Calculated properties

* monoclinic HfO2 in P21/c, In on Hf's site next to interstitial Cu, in its lowest form at each charge: DD-r2SCAN (remark: not checked against measurements) (+2/+1) thermodynamic transition level above the valence band edge 1.16 eV, pressure derivative of the (+2/+1) level position above the valence-band maximum 1 meV/GPa, pressure coefficient of the energy separation from the (+2/+1) level up to the CBM 7 meV/GPa
* PbZrO3 in Pbam, Br on O's site, on the 4f site with 2 Zr neighbours at a mean 2.05 Å: DFT-HSE06 (remark: a lower state may be missing; the host's gap is unsure; this method missed its lab check) (+1/−1) thermodynamic transition level above the valence band edge 3.60 eV, (+1/−1) thermodynamic transition level below the conduction band edge 0.32 eV
* an adatom of In on free-standing monolayer 1T-HfSe2: r2SCAN+rVV10+SOC (remark: a shallow level, mostly set by the cell's size; depends on the cell's size; such values missed their lab check) (+1/0) thermodynamic transition level above the valence band edge 0.58 eV, donor ionization energy (+1/0) 0.20 eV, (+1/0) charge transition level relative to the vacuum level -5.13 eV
* w-AlN, defect pair of Al-site Hf and N-site S, ground-state structure at each charge state q: DFT-HSE06 (remark: the pair may not be bound; not checked against measurements) (+2/+1) thermodynamic transition level above the valence band edge 3.80 eV, pressure derivative of the (+2/+1) level position above the valence-band maximum 1 meV/GPa, pressure coefficient of the energy separation from the (+2/+1) level up to the CBM 43 meV/GPa
* ordered Mg0.25Zn0.75Se in #215, Mg-site Cu, ordered alloy: G0W0@r2SCAN + r2SCAN relaxation energies (remark: less sure for a partly filled d or f shell; the host's gap may be too narrow; not converged with the cell's size; not checked against measurements) acceptor ionization energy (0/−1) 1.26 eV
* 4H-SiC, defect pair of a Si vacancy and an O interstitial defect, Si(h) site, total magnetization 1 μ_B (q = +1) and 0 μ_B (q = 0): HISS (remark: the same atoms are lower as another defect; the spin is unsure; may be a broken-symmetry spin state; this method missed its lab check) (+1/0) thermodynamic transition level above the valence band edge 0.88 eV, donor ionization energy (+1/0) 2.80 eV
* diamond-cubic Ge in #227, defect pair of a substitutional Bi atom and a Ge vacancy, ground-state structure at each charge state q: DFT-r2SCAN (remark: the spin is unsure) (−1/−2) thermodynamic transition level above the valence band edge 0.29 eV, pressure derivative of the (-1/-2) level position above the valence-band maximum 5 meV/GPa, pressure coefficient of the energy separation from the (-1/-2) level up to the CBM 42 meV/GPa
* zircon (ZrSiO4), Si-site Rh: DFT-HSE06 (remark: less sure for a partly filled d or f shell; the host's gap may be too narrow) (+2/+1) thermodynamic transition level above the valence band edge 0.53 eV, (+2/+1) thermodynamic transition level below the conduction band edge 5.93 eV, (+1/0) thermodynamic transition level above the valence band edge 1.71 eV, donor ionization energy (+1/0) 4.75 eV, acceptor ionization energy (0/−1) 3.13 eV, (0/−1) thermodynamic transition level below the conduction band edge 3.32 eV
* Al8SbAs7 in F-43m, S on As's site, an ordered alloy, on the 24g site with 4 Al neighbours at a mean 2.47 Å: DD-RSH-CAM + a hydrogenic model with r2SCAN's band mass (remark: this method missed its lab check) (+1/0) thermodynamic transition level above the valence band edge 1.75 eV, donor ionization energy (+1/0) 0.03 eV
* cubic La2O3 in Ia-3, interstitial Ti: r2SCAN with HSE06 band edges (remark: a lower state may be missing; less sure for a partly filled d or f shell; r2SCAN misplaces the host's 4f levels; the host's gap may be too narrow) (+3/+2) thermodynamic transition level above the valence band edge 3.38 eV, (+3/+2) thermodynamic transition level below the conduction band edge 1.54 eV, (+2/+1) thermodynamic transition level above the valence band edge 3.77 eV, (+2/+1) thermodynamic transition level below the conduction band edge 1.16 eV, (+1/0) thermodynamic transition level above the valence band edge 4.36 eV, donor ionization energy (+1/0) 0.56 eV
* excess W atom dissolved in P-doped SiO2 glass with P:Si of 1:8, mean of per-cell minimum-energy sites: r2SCAN+rVV10 on r2SCAN geometries (remark: not checked against measurements; the glass is a bond-switching model) (+3/+2) thermodynamic transition level above the valence band edge 0.63 eV, (+2/+1) thermodynamic transition level above the valence band edge 1.09 eV, (+1/0) thermodynamic transition level above the valence band edge 1.95 eV
* ordered Hf0.5Zr0.5O2 in #2, Zr-site Li, ordered alloy: r2SCAN with HSE06 band edges + a polaron self-interaction correction (remark: an unsure finite-size correction; a charge may not be stable; the host's gap may be too narrow; the carriers probably lie mostly on the host's atoms) (−2/−3) thermodynamic transition level above the valence band edge 1.59 eV, (−2/−3) thermodynamic transition level below the conduction band edge 3.79 eV
* zinc-blende ZnSe in #216, Se-on-Zn antisite defect, total magnetization (μB): 0 for q = 0, 1 for q = -1: HISS (remark: this method missed its lab check) acceptor ionization energy (0/−1) 2.05 eV, (0/−1) thermodynamic transition level below the conduction band edge 0.81 eV
* bixbyite Y2O3, Y-site Sn, 6-fold O-coordinated Y site, mean distance 2.28 Å, total magnetic moment 0 μB for q = +1 and 1 μB for q = 0: HISS (remark: one charge is never the lowest (negative U); this method missed its lab check) (+1/0) thermodynamic transition level above the valence band edge 5.33 eV, donor ionization energy (+1/0) 1.10 eV
* ordered In0.25Al0.75As in #215, Al-site Ti, ordered alloy: G0W0@r2SCAN + r2SCAN relaxation energies (remark: less sure for a partly filled d or f shell; not converged with the cell's size; not checked against measurements) (+1/0) thermodynamic transition level above the valence band edge 1.08 eV
* ordered AlSb0.5As0.5 in #115, Na interstitial defect, ordered alloy: HSE06 + a hydrogenic model with r2SCAN's band mass (remark: a lower state may be missing; spin-orbit coupling matters here, and is left out; this method missed its lab check) (+1/0) thermodynamic transition level above the valence band edge 1.32 eV, donor ionization energy (+1/0) 0.02 eV
* BiSbTe3 in #10, Sb-site Pt, ordered alloy: r2SCAN+rVV10 with HSE06 band edges (remark: an unsure finite-size correction; spin-orbit coupling matters here, and is left out; less sure for a partly filled d or f shell; this method missed its lab check) (+1/−1) thermodynamic transition level above the valence band edge 0.37 eV, (+1/−1) thermodynamic transition level below the conduction band edge 0.24 eV
* yttrium aluminum garnet (Y3Al5O12), Y-site Au: r2SCAN with HSE06 band edges + a polaron self-interaction correction (remark: spin-orbit coupling matters here, and is left out; less sure for a partly filled d or f shell; a charge may not be stable; the host's gap may be too narrow) (+1/0) thermodynamic transition level above the valence band edge 1.52 eV, donor ionization energy (+1/0) 4.73 eV
* antimonselite (Sb2Se3), C interstitial defect: DFT-HSE06 (remark: a lower state may be missing; this method missed its lab check) (+4/+2) thermodynamic transition level above the valence band edge 0.33 eV, (+4/+2) thermodynamic transition level below the conduction band edge 1.11 eV, (+2/−2) thermodynamic transition level above the valence band edge 0.70 eV, (+2/−2) thermodynamic transition level below the conduction band edge 0.74 eV
* diamond (C), C interstitial, total magnetization (μB): 0 for q = 0, 1 for q = -1: DFT-r2SCAN (remark: the spin is unsure; may be a broken-symmetry spin state; this method missed its lab check) acceptor ionization energy (0/−1) 3.69 eV, (0/−1) thermodynamic transition level below the conduction band edge 0.67 eV
* ordered Mg0.5Zn0.5O in #26, Mg-site Mn, ordered alloy: r2SCAN with HSE06 band edges (remark: less sure for a partly filled d or f shell; the host's gap may be too narrow; this method missed its lab check) (+2/+1) thermodynamic transition level above the valence band edge 1.02 eV, (+2/+1) thermodynamic transition level below the conduction band edge 2.85 eV, (+1/0) thermodynamic transition level above the valence band edge 1.96 eV, donor ionization energy (+1/0) 1.91 eV
* ordered Mg0.75Cd0.25Te in #215, Cd-site Nb, ordered alloy: DFT-HSE06 (remark: spin-orbit coupling matters here, and is left out; less sure for a partly filled d or f shell; a charge may not be stable; the host's gap may be too narrow) (+2/+1) thermodynamic transition level above the valence band edge 0.20 eV, (+2/+1) thermodynamic transition level below the conduction band edge 2.56 eV
* antiferrodistortive SrTiO3, Ti-site Au, total magnetization (μB): 0 for q = -1, 1 for q = -2: DFT-r2SCAN (remark: one charge is never the lowest (negative U); depends on the cell's size; may include a distortion of the host itself; this method missed its lab check) (−1/−2) thermodynamic transition level above the valence band edge 1.93 eV, (−1/−2) thermodynamic transition level below the conduction band edge 0.37 eV
* cristobalite-like GeSe2 in #122, Ni interstitial defect: DFT-HSE06 (remark: a lower state may be missing; less sure for a partly filled d or f shell; the host's gap may be too narrow; this method missed its lab check) (+1/−1) thermodynamic transition level above the valence band edge 1.97 eV, (+1/−1) thermodynamic transition level below the conduction band edge 0.47 eV